- amorphous ternary oxide containing indium and gallium in a mole ratio of 1 to 1, In atom (bonded to 5 O; to 4 O without the defect; 2.58 Å from the defect) at interstitial H (charge +1; as a hydroxyl; nearest metals In at 2.6 Å, In at 2.6 Å, In at 3.0 Å, In at 3.4 Å and In at 3.4 Å): DFT (r2SCAN) (remark: not checked against measurements; a learned potential made the glass; without the cell's charged background, about 0.2 eV higher per unit of positive charge; with the core hole its sign may differ) initial-state In 1s core-level shift (CLS) from the mean In binding energy in the defect-free film 0.10 eV, ΔE$_B$(In 1s, initial state) with respect to the same site in the defect-free cell 0.03 eV
- amorphous tin zinc oxide (Sn:Zn = 1:2 in atomic ratio) with interstitial hydrogen, sample #4, 154 atoms: r2SCAN + transition-state theory (remark: a learned potential made the glass; the activation energy is too high, to judge by measurements on In-Ga-Zn oxides) log10 D (cm²/s) at 100 °C, q = +1 -15.8, log10 D (cm²/s) at 200 °C, q = +1 -12.9, log10 D (cm²/s) at 300 °C, q = +1 -11.0, log10 D (cm²/s) at 400 °C, q = +1 -9.7
- OH-terminated α-cristobalite SiO$_2$(101) with 4.9 single Si-OH groups per nm², band of the Si-O stretch of OH bonded to Si (mixed with the motion of the slab's own bonds; the higher in wavenumber of 2 such; one mode per cell) at the reacting site before the step O-HfCl3* + O → O-HfOCl2* + Cl (earlier: HfCl4 binds at O-H and loses Cl as HCl), cell area 1.6 nm²: DFT-PBEsol (remark: such values missed their lab check in r2SCAN+rVV10) harm. freq. 974 1/cm
- bare InAs(110) surface, etch step CF3I(g) → CF3 (on 1 In) + I (on 1 As) (CF3I breaking its C-I bond), 1.57 nm² surface cell: transition-state theory on r2SCAN+rVV10 (remark: not checked against measurements) log10 of the rate per vacant site in s⁻¹ for barrier crossing from the gas phase, 1 Torr and 25 °C -4.4, log10 of the rate per vacant site in s⁻¹ for barrier crossing from the gas phase, 1 Torr and 250 °C -1.8, log10 of the rate per vacant site in s⁻¹ for barrier crossing from the gas phase, 1 Torr and 600 °C -0.2, log10(k/s⁻¹) from the adsorbed state at 25 °C -2.9, log10(k/s⁻¹) from the adsorbed state at 250 °C 3.8, log10(k/s⁻¹) from the adsorbed state at 600 °C 7.3